formula & symmetry & system & functional & result \\
\hline
T-lanthanum cuprate & I4/mmm & +2% uniaxial strain along [001], other dimensions held & PET-MAD-S 1.6 (machine-learned potential) & energy difference ΔE with respect to the unstrained lattice 4.183 meV atom⁻¹; uniaxial stress σ (positive in tension) 4.952 GPa \\
Co1 Ni3 Si8 & Cmmm & -1% uniaxial strain along [001] & CHGNet 0.3.0 (machine-learned potential) & energy difference ΔE with respect to the unstrained lattice 0.213 meV atom⁻¹; uniaxial stress σ (positive in tension) -0.360 GPa \\
1T-tin diselenide & - & -1.5% uniaxial strain along [1-100] & SevenNet-0+D3(BJ) (machine-learned potential) & energy difference ΔE with respect to the unstrained lattice 1.059 meV atom⁻¹; uniaxial stress σ (positive in tension) -0.908 GPa \\
Ir1 Li2 O6 Re1 & R3 & -1% biaxial strain in the (0001) plane & DFT (PBEsol) & energy difference ΔE with respect to the unstrained lattice 1.423 meV atom⁻¹; mean in-plane normal stress in the tension-positive convention -2.025 GPa \\
anti-Ruddlesden–Popper Ba4As2O & - & +2.4% biaxial strain in the (100) plane & SevenNet-l3i5 (machine-learned potential) & energy difference ΔE with respect to the unstrained lattice 7.525 meV atom⁻¹; mean in-plane normal stress in the tension-positive convention 1.425 GPa \\
TiMn2 Laves phase & - & -1.5% biaxial strain in the (0001) plane & PET-OMat-S (machine-learned potential) & energy difference ΔE with respect to the unstrained lattice 5.421 meV atom⁻¹; mean in-plane normal stress in the tension-positive convention -4.709 GPa \\
Ge1 N8 Si5 & Cc & +4.5% shear strain between [001] and [010] & DFT (PBEsol) & energy difference ΔE with respect to the unstrained lattice 7.963 meV atom⁻¹; shear stress σs 5.182 GPa \\
P1 Sb1 Zn3 & Pmm2 & +2.4% biaxial strain in the (001) plane, other dimensions held & MACE-MPA-0 (machine-learned potential) & energy difference ΔE with respect to the unstrained lattice 8.515 meV atom⁻¹; mean in-plane normal stress in the tension-positive convention 2.417 GPa \\
F4 Mg1 Zn1 & Cmmm & +4.5% shear strain between [010] and [001] & DFT-LDA & energy difference ΔE with respect to the unstrained lattice 2.960 meV atom⁻¹; shear stress σs 1.969 GPa \\
α-cesium tin iodide & - & -1.6% uniaxial strain along [001] & DFT (PBE) & energy difference ΔE with respect to the unstrained lattice 1.511 meV atom⁻¹; uniaxial stress σ (positive in tension) -0.612 GPa \\
Pt3NiGeSi3 & Pm & -2% uniaxial strain along [100] & MACE-MPA-0 (machine-learned potential) & energy difference ΔE with respect to the unstrained lattice 3.115 meV atom⁻¹; uniaxial stress σ (positive in tension) -3.488 GPa \\
As4 S4 Se1 Te1 & Imm2 & +3% uniaxial strain along [100], other dimensions held & r2SCAN+D3(BJ) & energy difference ΔE with respect to the unstrained lattice 5.417 meV atom⁻¹; uniaxial stress σ (positive in tension) 2.010 GPa \\
Ba1 Hf2 O5 & C2/m & +0.75% uniaxial strain along [010] & MACE-MPA-0 (machine-learned potential) & energy difference ΔE with respect to the unstrained lattice 0.534 meV atom⁻¹; uniaxial stress σ (positive in tension) 1.504 GPa \\
Ge3 Sn1 & P3m1 & +1.6% biaxial strain in the (0001) plane, other dimensions held & PET-OMat-S (machine-learned potential) & energy difference ΔE with respect to the unstrained lattice 5.055 meV atom⁻¹; mean in-plane normal stress in the tension-positive convention 1.872 GPa \\
Co3Sn3Si & Cm & +2% biaxial strain in the (001) plane & PET-OMAD-S (machine-learned potential) & energy difference ΔE with respect to the unstrained lattice 7.241 meV atom⁻¹; mean in-plane normal stress in the tension-positive convention 3.691 GPa \\
Hf1 Nb2 O8 Zr1 & Amm2 & +2% biaxial strain in the (001) plane, other dimensions held & PET-MAD-S 1.6 (machine-learned potential) & energy difference ΔE with respect to the unstrained lattice 16.17 meV atom⁻¹; mean in-plane normal stress in the tension-positive convention 11.66 GPa \\